Computed values

r2SCAN+rVV10 predicts that BaZn2Si2 (space group I4/mmm, tetragonal) has a net moment of 0.0 μB per atom. PBE predicts that La2Al2Br (space group R-3m, rhombohedral) has a theoretical band gap of 0.0 eV. PBE0 predicts that KAtF6 (space group Fm-3m, cubic) has a net moment of 0.0 μB per atom. r2SCAN gives Na2PbCdS4 (space group I-4, tetragonal) a density of 3.71 g/cm³, an energy above competing phases of 76 meV/atom and a cohesive energy of 3.03 eV/atom.